With r2SCAN+U, we obtain for rock-salt MnO a hull distance of 0.0 meV/atom and a calculated density of 5.38 g/cm^3. Experiment gives it a density of 5.4 g/cm³ (298 K).

With r2SCAN+rVV10, we obtain for MgAu2HF11 [P21/c] a hull distance of 5 meV/atom, a cohesive energy (E_coh) of 3.17 eV/atom, a calculated density of 5.08 g/cm^3 and a formation energy per atom including spin-orbit coupling of -1.759 eV/atom.